Calculated properties

Task: estimate the DFT-r2SCAN result for Cu substituting for Ru at the RuAl(110)/Ti-terminated TiN(111) coincidence interface (1.64 nm² of interface per solute atom, surface cell ratio 13:21, relative rotation 11.3°, residual TiN strain 1.7% / -1.2%) (remark: this method missed its lab check; an idealized interface, with no sites tried inside the TiN; the conductor would break within itself first).
Answer: Rice-Wang change in cleavage work per impurity atom (negative when embrittling), impurity left on the RuAl side of the cleaved interface -0.57 eV and change in Griffith work of interfacial separation due to the solute, per unit area, solute on the RuAl free surface after cleavage -0.06 J m-2

Task: estimate the r2SCAN+rVV10 result for initially bare amorphous HfO2, after replacing 5.0 O per nm² by 2 Cl each (1.20 nm² cell) (remark: a rebuilt layer, which a real surface needn't reach; from a provisional projection; one patch of a glass that a learned potential made).
Answer: mean ICOHP for Cl-Hf pairs where the added Cl binds to 2 Hf -3.27 eV and mean ICOBI per Cl–Hf bond, added Cl with 2 Hf neighbors 0.48